{"compound": "cyclo[CH2CH2CH2CH2CHCH]* ⟶ cyclo[CH2CH2CH2CHCHCH]* + H* on Mo3Si(110) with Si termination", "method": "optB88-vdW//rev-vdW-DF2", "remark": "the same calculation in rev-vdW-DF2 missed its lab check", "reaction barrier measured from the adsorbed reactant [eV]": 0.60, "E_TS relative to the gas-phase reactant [eV]": -0.11}
{"compound": "amorphous In-Ga oxide (In:Ga = 1:1)", "system": "O atom (neighbours Ga at 1.90 Å (which has 4 O), Ga at 1.96 Å (4 O), In at 2.27 Å (5 O), In at 2.32 Å (5 O); 2.5 Å from the defect) at an O vacancy (charge +2; the missing O was bonded to 1 In and 2 Ga; nearest metals In at 2.1 Å, Ga at 2.2 Å, Ga at 2.3 Å, Ga at 2.7 Å and Ga at 3.2 Å)", "method": "HSE06 ΔSCF on r2SCAN geometries", "remark": "not checked against measurements; a learned potential made the glass; includes a lasting rearrangement of the glass; without the cell's charged background, about 0.2 eV higher per unit of positive charge", "O 1s XPS binding energy shift vs. the mean over O atoms in the defect-free film [eV]": 0.87}
{"compound": "(111)-oriented silicon in which every top surface atom carries one F atom", "system": "etch step (*Si)2SiF2 + H2O(g) → (*Si)SiF2(OH) + *SiH (H2O breaking the Si-Si back bond; once the site has reacted with 1 F2), cell area 1.15 nm²", "method": "HSE06-D3(BJ)//r2SCAN+rVV10", "remark": "r2SCAN+rVV10 missed its lab check on barriers; a higher saddle may lie on the way; an adsorbed atom starts beneath the surface; other bonds change too; the saddle covers only a later part of the step; the saddle covers only part of the step", "reverse barrier height [eV]": 1.34}
{"compound": "quartz (silicon dioxide)", "space_group": "P3_221", "system": "C incorporated on the O sublattice, net magnetization 1 μB (q = +1), 2 μB (q = 0), metastable geometry for q = 0", "method": "r2SCAN + one-dimensional multiphonon theory with HSE06 coupling", "remark": "one charge is never the lowest (negative U); one vibration describes it poorly; from an extrapolated curve; near or past the s-wave limit, so it only shows fast capture; such values missed their lab check badly, and real capture can be far faster", "electron capture cross-section σ_n at room temperature via direct multiphonon emission, defect charge q = +1 before capture [cm²]": 3.2e-13}
{"compound": "amorphous In-Ga-Zn oxide (In:Ga:Zn = 3:1:2)", "system": "In atom (bonded to 6 O; 3.72 Å from the defect) at interstitial H (charge +1; as a hydroxyl; nearest metals Ga at 2.4 Å, In at 2.6 Å, In at 2.6 Å, Zn at 2.7 Å and In at 2.8 Å)", "method": "r2SCAN meta-GGA", "remark": "not checked against measurements; a learned potential made the glass; without the cell's charged background, about 0.2 eV higher per unit of positive charge; with the core hole its sign may differ", "initial-state In 1s core-level shift (CLS) from the mean In binding energy in the defect-free film [eV]": 0.16, "In 1s binding energy shift without final-state effects, relative to the same atom in the absence of the defect [eV]": 0.04}
{"compound": "monoclinic hafnium dioxide", "space_group": "P2_1/c", "system": "Ta incorporated on the Hf sublattice, charge -1, spin 1, about C1 symmetry, nucleus: Hf with 7 O at 2.04 to 2.26 Å, 3.39 Å from the atom with the most spin", "method": "DD-PBE0 on HSE06 geometries", "spin-up minus spin-down electron count in the atom's Voronoi cell [electrons]": 0.019}
{"compound": "Sc5Pd4Si6", "space_group": "Immm", "system": "r2SCAN-optimized geometry with lattice parameters a < b < c", "method": "r2SCAN + Boltzmann transport with a constant mean free path", "remark": "this method missed its lab check; the bands' parts of the mean Hall coefficient nearly cancel, so unequal scattering could change even its sign; so anisotropic that a polycrystal's value can lie far from the mean", "apparent carrier density 1/(e·abs(⟨R_H⟩)) at 295 K [×10²² cm⁻³]": 2.02, "295 K Hall mobility per nm of MFP [cm² V⁻¹ s⁻¹]": 0.857}
{"compound": "a-InGaZnO4 at a low density of 5.53 g/cm³", "system": "O atom (bonded to 3 Ga; 3.06 Å from the defect) at an O vacancy (charge 0; the missing O was bonded to 1 In, 1 Ga and 2 Zn; nearest metals In at 1.9 Å, Zn at 2.0 Å, Zn at 2.2 Å, Ga at 2.3 Å and Zn at 3.6 Å)", "method": "HSE06 on r2SCAN geometries", "remark": "such values missed their lab check; a learned potential made the glass", "C_Q (e²qQ/h) of ¹⁷O [MHz]": 5.53}
{"compound": "(0001) face of beta-Si3N4 carrying 6.0 NH2 and 6.0 NH groups per square nanometer", "system": "etch step (*N)2SiF2 + H2S(g) → (*N)SiF2(SH) + *NH (H2S breaking the Si-N back bond; once the site has reacted with 1 HF; the site also has a dative bond to *NH2), cell area 1.50 nm²", "method": "HSE06-D3(BJ)//r2SCAN+rVV10", "calculated electronic gap of the starting thin slab model, counting surface states [eV]": 4.39, "E_HOMO − E_vac of the slab before reaction [eV]": -5.19, "energy of the lowest unoccupied state of the initial slab, referenced to vacuum [eV]": -0.80, "calculated HOMO–LUMO gap of the thin slab at the transition state, including surface states [eV]": 4.24, "calculated thin-slab energy gap with the products still on the surface, taking surface states into account [eV]": 4.58}
{"compound": "amorphous 2:3:1 indium-gallium-zinc oxide", "system": "O atom (bonded to 2 In, 1 Ga and 1 Zn; 3.42 Å from the defect) at an O vacancy (charge +2; the missing O was bonded to 1 In and 2 Ga; nearest metals Ga at 2.2 Å, In at 2.3 Å, Ga at 2.4 Å, Ga at 3.4 Å and Zn at 3.5 Å)", "method": "r2SCAN meta-GGA", "remark": "not checked against measurements; a learned potential made the glass; without the cell's charged background, about 0.2 eV higher per unit of positive charge; with the core hole its sign may differ", "initial-state O 1s core-level shift (CLS) from the mean O binding energy in the defect-free film [eV]": 0.52, "O 1s binding energy shift without final-state effects, relative to the same atom in the absence of the defect [eV]": -0.03}
{"compound": "SiBrCl2 on the Si-terminated (10-12) surface of NbSi2", "method": "rev-vdW-DF2", "net Bader charge of the adsorbate [e]": -0.52, "adsorption-induced work function shift Δφ for a surface area of 1.53 nm² per adsorbate [eV]": 0.26, "upper end of the adsorbate's harmonic vibrational spectrum [1/cm]": 474}
{"compound": "aluminium arsenide", "system": "W incorporated on the Al sublattice, q = +1, S = 2/2, without phonon–carrier scattering, n_def = 1×10²⁰ cm⁻³", "method": "HSE06 (partly with r2SCAN force constants) + T-matrix and Boltzmann transport", "remark": "the same calculation in r2SCAN missed its lab check on dopants that give free carriers; the defect's scattering is probably a little low; leaves out scattering by the defect's spin or reorientation", "lattice thermal conductivity (T = 300 K, boundary mean free path Λ_b = 20 nm) [W/(m K)]": 6.92, "lattice thermal conductivity (T = 300 K, boundary mean free path Λ_b = 100 nm) [W/(m K)]": 13.6, "lattice thermal conductivity (T = 300 K, boundary mean free path Λ_b = 1000 nm) [W/(m K)]": 21.1}